crystal & symmetry & functional & remark & formation energy per atom [eV atom⁻¹] & measured \\
\hline
WPtS$_{3}$Se & #156 & HSE06 & doubtful: it includes the strain energy of another functional's geometry & -0.38 & - \\
Zn$_{2}$LaPtGa & #107 & PET-MAD-S 1.6 (machine-learned potential) & - & -0.74 & - \\
Zr$_{3}$S$_{4}$Se$_{2}$ & #156 & rVV10 & - & -1.57 & - \\
Ca$_{2}$MgNBi & #123 & HSE06 & - & -0.92 & - \\
Pb7SnS8 & P4/mmm & PBEsol & - & -0.54 & - \\
SnBiTe$_{3}$ & #148 & r²SCAN+D3(BJ) & - & -0.21 & - \\
cubic V$_{3}$Si & - & RPA@r²SCAN & doubtful: it includes the strain energy of another functional's geometry & -0.42 & formation enthalpy = -154.9 kJ/mol, or -0.4014 eV/atom (cubic) \\
AuAg$_{3}$ & #25 & PET-MAD-S 1.6 (machine-learned potential) & - & -0.03 & - \\
In3AlAs2P2 & Fmm2 & r²SCAN & - & -0.45 & - \\
Sr$_{2}$ZnSe$_{2}$F$_{2}$ & #115 & PBEsol & - & -2.46 & - \\
CaMgAsCl & #166 & PET-OMAD-S+D3(BJ) (machine-learned potential) & - & -1.55 & - \\
TaNbC$_{2}$ & #59 & rSCAN & doubtful: it includes the strain energy of another functional's geometry & -0.73 & - \\